## trigonal PdNi₂(10-10) surface (space group #164), 4.5 Å thick film
vdW-DF2 results
magnetization M: 0.56 μB/atom

## orthorhombic NbFeGe(001) surface (space group #62), 10.5 Å thick film
HSE03 results
electronic DOS in a window of about ±0.2 eV centered on the Fermi energy: 0.440 states/eV per atom
near-E_F spin polarization: -9.62 %
maximum local spin moment: 3.088 μB

## orthorhombic CsRbMg₄Hg₄As₆ (space group #69)
GGA-PBEsol results
mixing enthalpy with respect to Pmmm CsMg₂Hg₂As₃ and Pmmm RbMg₂Hg₂As₃: 0.690 meV per atom

## ferroelectric LiNbO3 (space group R3c), Zr substituting for Li, 1 in 8
r²SCAN results
lattice constant a: 5.205 Å
c lattice constant: 13.96 Å
average of the 6 shortest interatomic distances from the doping site: 2.122 Å
relative variation of the volume per atom: 3.205 %

## tetragonal HfTi₂Si₂(101) surface (space group #127), 9.0 Å thick film
r²SCAN results
work function φ: 3.68 eV

## tetragonal Pd₂CoNiGe₂ (space group #115)
r²SCAN results
electronic DOS in a window of about ±0.4 eV centered on the Fermi energy: 0.464 states/eV per atom
mixing enthalpy with respect to P4/nmm PdNiGe and P4/nmm PdCoGe: -3.240 meV per atom

## tetragonal MgZrSb(001) surface (space group #139), 14.7 Å thick film
r²SCAN results
work function φ: 3.49 eV

## hexagonal ScZn₂ (space group #194)
HSE results
electronic DOS in a window of about ±0.4 eV centered on the Fermi energy: 0.564 states/eV per atom

## pyrochlore Ca₂Ta₂O₇, Co_Ca center, 1 in every 8 substituted
DSH results
remark: doubtful
calculated largest energy gap near the Fermi level: 4.850 eV

## orthorhombic WNi₂Si₃ (space group #26)
PET-OMat-S (machine-learned potential) results
bulk modulus B_0: 181 GPa

## tetragonal AmOCl(100) surface (space group #129), 9.9 Å thick film
PBEsol+U results
magnetization M: 2.00 μB/atom

## orthorhombic Ni₂SnSb(010) surface (space group #57), 10.2 Å thick film
r²SCAN results
mean NN distance: 2.529 Å
film thickness (nucleus to nucleus): 8.907 Å
minimum nearest-neighbour distance: 2.479 Å

## monoclinic W₃Si₅C₈ (space group #8), neutral v_W center (site 3 of 3), 32-atom supercell, elemental reference states
vdW-DF results
remark: doubtful: it includes the strain energy of another functional's geometry
formation enthalpy: 0.51 eV

## Mo2VReS8 (space group Cm)
r2SCAN+rVV10 results
electronic DOS in a window of about ±0.4 eV centered on the Fermi energy: 0.386 states/eV per atom

## YScAsTe (space group Cm)
WC results
remark: doubtful: it includes the strain energy of another functional's geometry
E_f: -1.49 eV atom⁻¹

## Al2Ge2O7 (space group C2/c)
TPSS results
remark: doubtful: it includes the strain energy of another functional's geometry
E_f: -2.26 eV atom⁻¹

## monoclinic In₂GaAl₃N₆ (space group #6), Si_N center (site 2 of 6), x_Si = 8.33%
HSE results
remark: doubtful
total spin moment m_s of the cell: 0.000 μB
maximum local spin moment: 0.000 μB

## tetragonal TaNbZn₆ (space group #123)
PBEsol+DMFT results
maximum PM-phase persistent d-shell moment: 0.137 μB
highest instantaneous on-site magnetic moment of the d electrons: 1.768 μB
quasiparticle mass enhancement: 1.064

## rhombohedral Sc₄Pd₂NiZn(11-20) surface (space group #166), 9.2 Å thick film
HSE results
remark: doubtful: it includes the strain energy of another functional's geometry
specific surface energy: 1.27 J/m²

## cubic CoAsTe(001) surface (space group #198), 14.8 Å thick film
HSE results
VBM depth below vacuum: 5.38 eV

## CsBr2 (space group I4/mmm), (110) surface, 13.8 Å film
MS2 results
remark: doubtful: it includes the strain energy of another functional's geometry
specific surface energy: 0.08 J/m²

## monoclinic Hg₂Mo₂O₇ (space group #13), vanadium replacing Mo, 1 in every 8 substituted
GGA-PBEsol results
remark: doubtful: this method may have relaxed the cell to another structure than the given one
ΔE_sub: 0.74 eV

## LuTaO4 (space group P2/c), Rh substituting for Lu, 1 in 4
HSE results
lattice constant a: 4.907 Å
length of lattice vector b: 5.710 Å
c lattice constant: 5.186 Å
relative variation of the volume per atom: -2.346 %

## hexagonal MgPbSSe (space group #187), P_S center (next to 6 Mg), 1 in every 8 substituted
M08-SO results
remark: doubtful
calculated largest energy gap near the Fermi level: 2.036 eV
calculated E_LUMO − E_HOMO: 2.036 eV

## hexagonal Tl₃OAt (space group #194), neutral v_At center, supercell of 30 atoms
DD-r2SCANH results
remark: doubtful
total spin moment m_s of the cell: 1 μB

## Y3Pd2Zn (space group P-3m1), (10-10) surface, 12.8 Å film
r2SCAN+rVV10 results
specific surface energy: 1.35 J/m²

## VRu2Zn (space group Fm-3m), neutral V vacancy, 32-atom cell, from the pure elements
PET-MAD-S 1.6 (machine-learned potential) results
formation enthalpy: 4.82 eV

## cubic Rb₃CrH₆ (space group #225), neutral v_Cr center, 40-atom supercell, elemental reference states
GGA-PBEsol results
formation enthalpy: 2.35 eV

## triclinic Pb₂Cd₂S₃Te (space group #1), neutral Fᵢ center, 32-atom supercell, elemental reference states
HSE results
remark: doubtful: it includes the strain energy of another functional's geometry
formation enthalpy: -2.04 eV

## monoclinic SrAs₃ (space group #12)
GGA-PBEsol results
E_f: -0.61 eV atom⁻¹

## Ca2Ir2Ga (space group Immm), (100) surface, 4.0 Å film
GGA-PBEsol results
work function φ: 3.43 eV

## cubic HfAuCuIn(110) surface (space group #216), 4.6 Å thick film
r2SCAN+SOC results
electronic DOS in a window of about ±0.2 eV centered on the Fermi energy: 0.630 states/eV per atom